Crystal, System, Method, Remark, Result
non-crystalline In–Ga–Zn oxide with [In]:[Ga]:[Zn] = 5:1:3, "O atom (neighbours Zn at 1.92 Å (which has 4 O), Zn at 2.06 Å (4 O), In at 2.13 Å (5 O), In at 2.37 Å (6 O); 2.03 Å from the defect) at an O vacancy (charge +2; the missing O was bonded to 1 In and 3 Zn; nearest metals Zn at 2.2 Å, In at 2.2 Å, Zn at 2.3 Å, Zn at 2.3 Å and In at 2.8 Å)", r2SCAN with half a core hole, such values missed their lab check; a learned potential made the glass, shift of the onset of the O K-edge absorption (relative to the same atom without the defect) 0.43 eV; shift of the centroid of the O K-edge absorption (relative to the same atom without the defect) 0.35 eV
Si at the Σ9 (221)[1-10] symmetric tilt grain boundary in bcc W, 1.11 solute atoms per nm², RPBE, the same calculation in r2SCAN missed its lab check, segregation energy from its most stable site in bulk W (negative if bound) (most stable site) -1.97 eV
"free-standing wz-ZnO(0001) (bulk space group P6_3mc, thickness of 10 cation layers)", "2×2 cell, adsorbates: OH⁻ (positive face) and H⁺ (negative face), coverage 2 per 36 Å² on each face", r2SCAN+rVV10, not checked against measurements, mean bond length of O bound to 4 cations (at the polarization's positive face) 1.98 Å; mean Bader charge of O bound to 4 cations (at the polarization's positive face) -1.26 e; mean bond length of OH bound to 3 cations (at the polarization's positive face) 2.17 Å; mean Bader charge of OH bound to 3 cations (at the polarization's positive face) -0.69 e
gas-phase proton-transfer reaction AlH2Cl + H2 → AlH3 + HCl, -, collision-limit rate theory on ωB97M-V//ωB97X-D3(BJ), "this method missed its lab check on rates; no saddle was found, and the real rate may be far lower", "log10 of an upper bound on the reaction probability per collision (100 °C, high-pressure limit) -21.0; log10 of an upper bound on the reaction probability per collision (200 °C, high-pressure limit) -16.6; log10 of an upper bound on the reaction probability per collision (300 °C, high-pressure limit) -13.7; log10 of an upper bound on the reaction probability per collision (400 °C, high-pressure limit) -11.7"
α-Ga2O3, "substitutional phosphorus on the oxygen site, defect charge of -1", PBEsol (partly with r2SCAN force constants) + T-matrix, not checked against measurements; the defect's scattering is probably a little low; a charged defect's resonance can depend on the cell's size, "lowest resonant phonon-scattering frequency (sharp or broad, from the scattering phase shifts) 2.4 THz"
first intermediate in the aqueous oxidation of the Si-Si bond of SiF3-SiH2SiH3 (a cluster model of silicon) by HO2⁻, "3 further explicit waters, etchant at 1 mol/L, multistep oxidation; at this point: adduct", ωB97M-V/SMD//B3LYP-D4, -, Si-Si Wiberg bond order (bond to the leaving group) 0.87; intrinsic atomic orbital charge on the central Si 1.66 e; intrinsic atomic orbital charge on the leaving Si 0.09 e; Si-O Wiberg bond order (new bond) 0.70
"aqueous conversion of [WCl(OH)3(H2O)2] (distorted octahedral, triplet) to [WCl(OH)3(H2O)] (trigonal bipyramidal, triplet)", balanced with H2O(l), PBE0-D3(BJ)/SMD//B3LYP-D4 with no outer waters, not checked against measurements, standard Gibbs energy change at 25 °C 6.8 kJ/mol
bare β-Si3N4 (0001) surface, "Ga atom (in C2H5Ga; bonded to C, and to 3 N of the surface) of reacted GaEt3 (split into C2H5Ga (on N) and 2 × C2H5 (on Si)), adsorbed at a surface density of 0.67 × 10¹⁴ per cm²", r2SCAN ΔSCF on r2SCAN+rVV10 geometries, "not checked against measurements; the surface is metastable, as it has a lower form; other products may be lower", core-level Ga 2p3/2 binding-energy shift (relative to Ga bonded to 3 C in gaseous GaEt3) 0.20 eV; initial-state part of the Ga 2p3/2 shift (relative to Ga bonded to 3 C in gaseous GaEt3) 1.48 eV; final-state (screening) part of the Ga 2p3/2 shift (relative to Ga bonded to 3 C in gaseous GaEt3) -1.28 eV
reaction Co(CH2CHCH2)(CO)3(g) + Si2Cl6(g) + 2 H2(g) → CoSi2(s) + 3/2 C2H2(g) + 3 CO(g) + 6 HCl(g), -, RPBE//rev-vdW-DF2, "this method missed its lab check, putting depositions too far uphill", electronic reaction energy 8.10 eV; reaction free energy with each gas at 1 bar (200 °C) 3.12 eV; reaction free energy with each gas at 1 bar (300 °C) 2.19 eV; reaction free energy with each gas at 1 bar (400 °C) 1.27 eV
"thermal ALD of TaN on N-terminated ε-TaN(10-11) from TaBr5, then N2H4", "doses: 10 Pa for 2 s then 100 Pa for 10 s, with 5 s purges", a mean-field microkinetic model on optB88-vdW//rev-vdW-DF2 (worse than guessing on published processes), "this model missed its lab check; the model lacks some of a nitride's states, so a lack of growth may be false; no growth of TaN; that may be false, as this functional puts deposition too far uphill", net N growth per cycle (400 °C) 0.00 atoms/nm²; net Ta growth per cycle (400 °C) 0.00 atoms/nm²
amorphous Hf2Si2O5N2, "reaction Si-O + H2 → Si-H + H-O of one molecule with one Si-O bond, lowest found in a search over such bonds", PBE0-D3(BJ) on r2SCAN+rVV10 geometries, "barely checked against measurements; a learned potential made the glass; probably about 0.2 eV too low, to judge by coupled cluster on molecules; the search is unsure in glasses with a metal; the attacked bond doesn't fully break; a higher saddle may lie on the way", transition-state energy (relative to the free gas and the empty glass) 1.23 eV
MgZnO2 (Pmc21) with 6.25% of the O sites occupied by H (2.6×10²¹ cm⁻³), "ordered alloy, periodic array of neutral dopants, site beside 2 Mg and 2 Zn, at the undoped r2SCAN lattice, site symmetry m, no spin-orbit coupling", HSE06 on r2SCAN geometries, "not checked against measurements; another form is close in energy, and other methods may prefer it", "band velocity relative to the undoped band's (corrected for the array's band folding, at the Fermi surface) 0.86; spectral weight kept by the unfolded band (at the Fermi surface) 77 %; share of the band on H (at the Fermi surface) 1.4 %; share of the band on the replaced atom before doping (at the Fermi surface) 3.6 %"